DFT results

SnGe2N4 [P2_1/m], -1.5% (100) biaxial strain, out-of-plane dimension fixed by DFT-PBEsol => calculated minimum direct band gap 1.372 eV